Calculated properties

## PbSn2GeTe4 (Cm)
r²SCAN+rVV10 results
cell volume per atom: 31 Å³/atom

## Cs4Hf3O7(O2) (P-1)
r²SCAN results
cell volume per atom: 20 Å³/atom

## CrTiO2N (Cc)
r²SCAN results
cell volume per atom: 10 Å³/atom

## Dy2Ni2PbSb (dysprosium nickel lead antimonide) (P-4m2)
r²SCAN results
cell volume per atom: 22 Å³/atom